Calculated properties

Task: estimate the PBEsol+DMFT result for Cs<sub>2</sub>MnF<sub>5</sub> (P4/mmm) (remark: not the ground state).
Answer: max. long-lived d moment (PM state) 3.918 μ_B and largest instantaneous d-shell magnetic moment 3.968 μ_B

Task: estimate the PBEsol+DMFT result for Sr6IrRhC6P4N2 (Pm).
Answer: max. long-lived d moment (PM state) 0.027 μ_B and largest instantaneous d-shell magnetic moment 1.252 μ_B

Task: estimate the PBEsol+DMFT result for rutile VO2 (P42/mnm).
Answer: max. long-lived d moment (PM state) 0.645 μ_B and largest instantaneous d-shell magnetic moment 1.573 μ_B

Task: estimate the PBEsol+DMFT result for FeRh2Al3 (P4/mmm).
Answer: max. long-lived d moment (PM state) 0.426 μ_B, largest instantaneous d-shell magnetic moment 1.663 μ_B and quasiparticle mass enhancement factor m*/m<sub>b</sub> 1.443

Task: estimate the PBEsol+DMFT result for the (110) surface of quaternary Heusler MnRhCoSn (F-43m) (4.3 Å film).
Answer: max. long-lived d moment (PM state) 3.882 μ_B and largest instantaneous d-shell magnetic moment 3.986 μ_B

Q: What does PBEsol+DMFT give for a gold substitutional on iron (Au<sub>Fe</sub>) (site 1 of 2) in FeNi<sub>2</sub> (P-62m) (1 in every 9 substituted)?
A: The max. long-lived d moment (PM state) is 2.445 μ_B and the largest instantaneous d-shell magnetic moment is 2.700 μ_B.

Task: estimate the PBEsol+DMFT result for Co<sub>7</sub>Cu (Fm-3m).
Answer: max. long-lived d moment (PM state) 0.810 μ_B and largest instantaneous d-shell magnetic moment 1.608 μ_B

Q: What does PBEsol+DMFT give for Fe<sub>5</sub>CoPd<sub>2</sub>Ni<sub>2</sub> (P4/mmm)?
A: The max. long-lived d moment (PM state) is 2.595 μ_B and the largest instantaneous d-shell magnetic moment is 2.792 μ_B.

Task: estimate the PBEsol+DMFT result for VMo2TaS8 (Imm2).
Answer: max. long-lived d moment (PM state) 0.744 μ_B and largest instantaneous d-shell magnetic moment 1.898 μ_B

Task: estimate the PBEsol+DMFT result for MoIr<sub>3</sub> (P6<sub>3</sub>/mmc).
Answer: max. long-lived d moment (PM state) 0.097 μ_B, largest instantaneous d-shell magnetic moment 1.758 μ_B and quasiparticle mass enhancement factor m*/m<sub>b</sub> 1.034

Q: What does PBEsol+DMFT give for Mg substituting for Si in B20 NiSi (P213) (1 in 16)?
A: The max. long-lived d moment (PM state) is 0.035 μ_B and the largest instantaneous d-shell magnetic moment is 0.967 μ_B.

Task: estimate the PBEsol+DMFT result for an arsenic substitutional on germanium (As<sub>Ge</sub>) in L12 Ni<sub>3</sub>Ge (doped with 25% arsenic).
Answer: max. long-lived d moment (PM state) 0.074 μ_B and largest instantaneous d-shell magnetic moment 1.004 μ_B

Q: What does PBEsol+DMFT give for Li substituting for Ti in L12 TiCo3 (Pm-3m) (1 in 8)?
A: The max. long-lived d moment (PM state) is 0.494 μ_B and the largest instantaneous d-shell magnetic moment is 1.620 μ_B.

Task: estimate the PBEsol+DMFT result for the (101) surface of Nb2MoGa2 (P4/mbm) (7.8 Å film).
Answer: max. long-lived d moment (PM state) 0.129 μ_B, largest instantaneous d-shell magnetic moment 1.806 μ_B and quasiparticle mass enhancement factor m*/m<sub>b</sub> 1.112

Task: estimate the PBEsol+DMFT result for a neutral gallium vacancy (V<sub>Ga</sub>) in MnRh<sub>2</sub>Ga<sub>4</sub> (P4/mmm) (calculated in a cell of 28 atoms).
Answer: max. long-lived d moment (PM state) 3.058 μ_B and largest instantaneous d-shell magnetic moment 3.319 μ_B

Task: estimate the PBEsol+DMFT result for NiTeS2 (R-3m).
Answer: max. long-lived d moment (PM state) 0.347 μ_B, largest instantaneous d-shell magnetic moment 1.150 μ_B and quasiparticle mass enhancement factor m*/m<sub>b</sub> 1.377

Task: estimate the PBEsol+DMFT result for the (001) face of V<sub>4</sub>AgTe<sub>8</sub> (F-43m) (5.4 Å thick film).
Answer: max. long-lived d moment (PM state) 1.643 μ_B, largest instantaneous d-shell magnetic moment 2.375 μ_B and quasiparticle mass enhancement factor m*/m<sub>b</sub> 2.964

Task: estimate the PBEsol+DMFT result for Fe<sub>3</sub>Ge (Pm-3m).
Answer: max. long-lived d moment (PM state) 1.744 μ_B and largest instantaneous d-shell magnetic moment 2.308 μ_B

Q: What does PBEsol+DMFT give for Cs<sub>2</sub>Fe<sub>4</sub>Sb<sub>3</sub>P (Amm2)?
A: The max. long-lived d moment (PM state) is 0.915 μ_B, the largest instantaneous d-shell magnetic moment is 1.963 μ_B and the quasiparticle mass enhancement factor m*/m<sub>b</sub> is 2.311.

Task: estimate the PBEsol+DMFT result for a film with its surfaces parallel to the (100) planes of WPt<sub>2</sub>Ni (approximately 10 Å in thickness, {110}-oriented in the parent tetragonal frame, manganese in place of the outermost nickel).
Answer: max. long-lived d moment (PM state) 3.855 μ_B and largest instantaneous d-shell magnetic moment 3.957 μ_B

Task: estimate the PBEsol+DMFT result for the (100) face of MoCo<sub>2</sub>Pt (I-4m2) (5.5 Å thick film).
Answer: max. long-lived d moment (PM state) 1.486 μ_B, largest instantaneous d-shell magnetic moment 1.899 μ_B and quasiparticle mass enhancement factor m*/m<sub>b</sub> 3.224

Task: estimate the PBEsol+DMFT result for a chromium substitutional on aluminum (Cr<sub>Al</sub>) in CaF2-type platinum dialuminide (1 in every 16 substituted).
Answer: max. long-lived d moment (PM state) 4.019 μ_B and largest instantaneous d-shell magnetic moment 4.163 μ_B

Q: What does PBEsol+DMFT give for Co<sub>2</sub>NiCuAl<sub>4</sub> (P4mm)?
A: The max. long-lived d moment (PM state) is 0.207 μ_B, the largest instantaneous d-shell magnetic moment is 1.329 μ_B and the quasiparticle mass enhancement factor m*/m<sub>b</sub> is 1.338.

Task: estimate the PBEsol+DMFT result for the (110) face of Ti<sub>2</sub>Nb<sub>2</sub>CN<sub>3</sub> (P4/mmm) (4.3 Å thick film).
Answer: max. long-lived d moment (PM state) 0.162 μ_B, largest instantaneous d-shell magnetic moment 1.612 μ_B and quasiparticle mass enhancement factor m*/m<sub>b</sub> 1.151

Task: estimate the PBEsol+DMFT result for Ba<sub>2</sub>TiNbO<sub>6</sub> (Fm-3m).
Answer: max. long-lived d moment (PM state) 0.158 μ_B and largest instantaneous d-shell magnetic moment 1.424 μ_B

Task: estimate the PBEsol+DMFT result for a lanthanum substitutional on niobium (La<sub>Nb</sub>) in beta-niobium subcarbide (doped with 16.7% lanthanum).
Answer: max. long-lived d moment (PM state) 0.099 μ_B and largest instantaneous d-shell magnetic moment 1.711 μ_B

Q: What does PBEsol+DMFT give for the (110) surface of Mn2FeGa (Fm-3m) (4.1 Å film)?
A: The max. long-lived d moment (PM state) is 3.255 μ_B and the largest instantaneous d-shell magnetic moment is 3.475 μ_B.

Task: estimate the PBEsol+DMFT result for a lithium substitutional on silver (Li<sub>Ag</sub>) (site 2 of 2) in Co<sub>2</sub>AgCu<sub>2</sub> (P3m1) (doped with 16.7% lithium).
Answer: max. long-lived d moment (PM state) 1.093 μ_B and largest instantaneous d-shell magnetic moment 1.685 μ_B

Q: What does PBEsol+DMFT give for Zr<sub>2</sub>CoNi<sub>3</sub>Si<sub>4</sub> (P-4m2)?
A: The max. long-lived d moment (PM state) is 0.317 μ_B and the largest instantaneous d-shell magnetic moment is 1.390 μ_B.

Q: What does PBEsol+DMFT give for a scandium substitutional on titanium (Sc<sub>Ti</sub>) in TiCu<sub>2</sub> (Fd-3m) (1 in every 8 substituted)?
A: The max. long-lived d moment (PM state) is 0.973 μ_B and the largest instantaneous d-shell magnetic moment is 1.855 μ_B.

Task: estimate the PBEsol+DMFT result for Ir<sub>2</sub>RhCo<sub>4</sub>Ni (P4/mmm).
Answer: max. long-lived d moment (PM state) 0.684 μ_B and largest instantaneous d-shell magnetic moment 1.640 μ_B

Q: What does PBEsol+DMFT give for a palladium substitutional on gallium (Pd<sub>Ga</sub>) in wurtzite gallium(III) phosphide (P6<sub>3</sub>mc) (1 in every 18 substituted)?
A: The max. long-lived d moment (PM state) is 0.078 μ_B and the largest instantaneous d-shell magnetic moment is 0.725 μ_B.